Simulation summary

r²SCAN+D3(BJ)-ATM gives C substituting for N in ScZrN (P3m1) (1 in 9) a DOS within ~0.4 eV of EF of 0.693 states/eV per atom. DFT-PBEsol predicts that a neutral Si vacancy (VSi) in Cu2FeSiSe4 (No. 42) (32-atom simulation cell, with respect to the elemental phases) has an E_form of 1.74 eV. optB88-vdW predicts that Hf4NbVGe4 (No. 83) (remark: doubtful: it includes the strain energy of another functional's geometry) has an energy relative to the composition-weighted average of Hf2NbGe2 and Hf2VGe2 in their P4/mbm forms of 3.800 meV per atom. hybrid DFT (HSE06) predicts that a (001) film of Ta5Mo2 (about 14 Å thick ({310} on the underlying cubic axes), with Hf for the outermost Ta) has a workfunction of 3.36 eV. r²SCAN+rVV10 gives a neutral S vacancy (VS) (next to 2 Nb and 1 Ta) in Ta2NbMoS8 (No. 25) (24-atom simulation cell, with respect to the elemental phases) an E_form of 2.75 eV. r²SCAN+rVV10 predicts that Co8Ga7Ni (No. 139) (closely spaced dopants) has a DOS within ~0.4 eV of EF of 0.607 states/eV per atom, a spin polarisation in the vicinity of the Fermi level of -11.42 %, a total spin moment per cell of 11.95 μ_B and a maximum site-projected spin moment of 1.143 μ_B. hybrid DFT (HSE06) gives Sc3HfTiN4 (No. 12) a DOS within ~0.4 eV of EF of 0.263 states/eV per atom and an energy relative to the composition-weighted average of Sc3Hf2N4 and Sc3Ti2N4 in their R-3m forms of 8.877 meV per atom. GAM gives Ru2InPb3 (No. 69) a theoretical bandgap energy of 0.00 eV. SevenNet-0 (machine-learned potential) gives HfTiNi2Si2 (No. 31) a lowest optical phonon frequency at Γ (imaginary shown as negative) of 91.54 1/cm. DFT-PBEsol predicts that a neutral O vacancy in LiAc2FeO6 (Fm-3m) (40-atom cell) (remark: not the ground state) has a total spin moment per cell of 12 μ_B and a maximum site-projected spin moment of 2.716 μ_B. hybrid DFT (HSE06) gives the (010) surface of Cu2HgSiS3Se (Cm) (11.6 Å film) a theoretical direct band gap of 1.873 eV. DFT (r2SCAN) gives O substituting for N in La2ZnN2 (I4/mmm) (1 in 10) (remark: doubtful: the cells may differ in a second way, such as a distortion that only some of them made, so their differences needn't come from the stated change) a DOS within ~0.4 eV of EF of 0.264 states/eV per atom. hybrid DFT (HSE06) predicts that Pb2Sn2S3Se (No. 99) (remark: doubtful: the cells may differ in a second way, such as a distortion that only some of them made, so their differences needn't come from the stated change) has a theoretical widest gap in the density of states around EF of 0.214 eV. DFT-PBEsol gives Ni-site Ti (TiNi) in CsCl-type nickel monoaluminide (substitution level 1/16) a substitution energy of 1.92 eV. DFT-PBEsol gives LaRh2P2 (No. 129) a V/N of 16.5 Å^3/atom. hybrid DFT (HSE06) gives InGaAsSb (I212121) a theoretical widest gap in the density of states around EF of 0.469 eV and a theoretical energy gap between occupied and unoccupied states of 0.469 eV.